Calculated properties

vdW-DF-cx predicts that La4IrRh3Au2 (space group Cm) has a density of states within about 0.2 eV of the Fermi level of 0.698 states/eV per atom. EV93 gives Br1 Ca1 O6 Rh1 (space group P312) (on the lattice of SrRhO6Br) a hole mass (harmonic mean over directions) of 1.870 m_e.